Simulation summary

r2SCAN gives SrB6 (Pm-3m) a volume per atom of 10.5 Å3/atom.